Formula	Space group	Theory	Remark	Result
NbW5	Cmmm	r²SCAN	-	middle principal plasma frequency normalised by the highest 0.99; total solar absorptance of a smooth, flat surface 37 %; luminous transmittance in daylight (10 nm film) 19 %; plasmonic quality factor −ε$_1$/ε$_2$ at 633 nm 0.04; reflectivity at 633 nm 58 %; ΔR between polarizations at 633 nm 1 points
Ti$_3$Se$_2$S$_4$	C2/m, no. 12	r²SCAN+D4	only rough, in a semimetal	middle principal plasma frequency normalised by the highest 0.93
sodium thallide	Cmcm, no. 63	r²SCAN	-	middle principal plasma frequency normalised by the highest 0.98; total solar absorptance of a smooth, flat surface 25 %; luminous transmittance in daylight (10 nm film) 45 %; plasmonic quality factor −ε$_1$/ε$_2$ at 633 nm 2.14; reflectivity at 633 nm 77 %; ΔR between polarizations at 633 nm 31 points
NdRh₂Al₁₀	No. 63	r²SCAN	-	middle principal plasma frequency normalised by the highest 0.89; total solar absorptance of a smooth, flat surface 39 %; luminous transmittance in daylight (10 nm film) 14 %; plasmonic quality factor −ε$_1$/ε$_2$ at 532 nm 0.11; reflectivity at 532 nm 60 %; ΔR between polarizations at 532 nm 4 points
SnNbSe2	P-6m2	r²SCAN	-	middle principal plasma frequency normalised by the highest 1; total solar absorptance of a smooth, flat surface 50 %; luminous transmittance in daylight (200 nm film) 0.00 %; plasmonic quality factor −ε$_1$/ε$_2$ at 555 nm 0.00; reflectivity at 555 nm 39 %; ΔR between polarizations at 555 nm 6 points
Hf$_4$AlC$_2$	P6$_3$/mmc, no. 194	r²SCAN	-	middle principal plasma frequency normalised by the highest 1; total solar absorptance of a smooth, flat surface 49 %; luminous transmittance in daylight (10 nm film) 40 %; plasmonic quality factor −ε$_1$/ε$_2$ at 633 nm 0.00; reflectivity at 633 nm 45 %; ΔR between polarizations at 633 nm 1 points
Nb$_2$AuAl$_3$	P6$_3$/mmc, no. 194	r²SCAN	-	middle principal plasma frequency normalised by the highest 0.56; total solar absorptance of a smooth, flat surface 45 %; luminous transmittance in daylight (10 nm film) 18 %; plasmonic quality factor −ε$_1$/ε$_2$ at 633 nm 0.00; reflectivity at 633 nm 53 %; ΔR between polarizations at 633 nm 4 points
Sc$_5$SiS$_4$	I4/m, no. 87	r²SCAN	-	middle principal plasma frequency normalised by the highest 0.86; total solar absorptance of a smooth, flat surface 50 %; luminous transmittance in daylight (200 nm film) 0.00 %; plasmonic quality factor −ε$_1$/ε$_2$ at 555 nm 0.00; reflectivity at 555 nm 32 %; ΔR between polarizations at 555 nm 2 points
MoFeSi	Pnma, no. 62	r²SCAN	-	middle principal plasma frequency normalised by the highest 0.72; total solar absorptance of a smooth, flat surface 43 %; luminous transmittance in daylight (200 nm film) 0.00 %; plasmonic quality factor −ε$_1$/ε$_2$ at 555 nm 0.00; reflectivity at 555 nm 53 %; ΔR between polarizations at 555 nm 3 points
Os$_3$Ge$_7$	Im$\bar{3}$m, no. 229	r²SCAN	-	middle principal plasma frequency normalised by the highest 1; total solar absorptance of a smooth, flat surface 50 %; luminous transmittance in daylight (200 nm film) 0.00 %; plasmonic quality factor −ε$_1$/ε$_2$ at 555 nm 0.00; reflectivity at 555 nm 35 %; ΔR between polarizations at 555 nm 0 points
Sr2CuMnO3S	P4/nmm	r²SCAN	only rough, in a semimetal	middle principal plasma frequency normalised by the highest 1
TaCo$_4$Ga$_3$	I4/mmm, no. 139	r²SCAN	-	middle principal plasma frequency normalised by the highest 1; total solar absorptance of a smooth, flat surface 50 %; luminous transmittance in daylight (200 nm film) 0.00 %; plasmonic quality factor −ε$_1$/ε$_2$ at 555 nm 0.00; reflectivity at 555 nm 47 %; ΔR between polarizations at 555 nm 2 points
Bi$_5$Ga$_2$O$_{12}$	C2/m, no. 12	r²SCAN	-	middle principal plasma frequency normalised by the highest 0.55; total solar absorptance of a smooth, flat surface 79 %; luminous transmittance in daylight (10 nm film) 65 %; plasmonic quality factor −ε$_1$/ε$_2$ at 633 nm 0.00; reflectivity at 633 nm 24 %; ΔR between polarizations at 633 nm 7 points
Pd5Se	C2/m	r²SCAN	-	middle principal plasma frequency normalised by the highest 0.97; total solar absorptance of a smooth, flat surface 36 %; luminous transmittance in daylight (10 nm film) 23 %; plasmonic quality factor −ε$_1$/ε$_2$ at 633 nm 0.38; reflectivity at 633 nm 63 %; ΔR between polarizations at 633 nm 4 points
Nb2CP	P63/mmc	r²SCAN	-	middle principal plasma frequency normalised by the highest 0.93; total solar absorptance of a smooth, flat surface 42 %; luminous transmittance in daylight (200 nm film) 0.00 %; plasmonic quality factor −ε$_1$/ε$_2$ at 555 nm 0.00; reflectivity at 555 nm 49 %; ΔR between polarizations at 555 nm 12 points
HfNi$_{12}$Zn$_3$	P4/mmm, no. 123	r²SCAN	-	middle principal plasma frequency normalised by the highest 1; total solar absorptance of a smooth, flat surface 35 %; luminous transmittance in daylight (10 nm film) 22 %; plasmonic quality factor −ε$_1$/ε$_2$ at 633 nm 0.49; reflectivity at 633 nm 66 %; ΔR between polarizations at 633 nm 1 points